Simulation summary

According to HSE06 on r2SCAN geometries, a Ga atom (bonded to 4 O; 3.17 Å from the defect) at interstitial H (charge -1; as H on metal; nearest metals In at 1.9 Å, In at 1.9 Å, Ga at 3.2 Å, Ga at 3.2 Å and Zn at 3.3 Å) in amorphous InGaZnO4 of low density (4.75 g/cm³) (remark: such values missed their lab check; a learned potential made the glass; usually not the lowest form at this charge; includes a lasting rearrangement of the glass) has a ⁷¹Ga NMR quadrupolar coupling parameter C_Q of -13.3 MHz.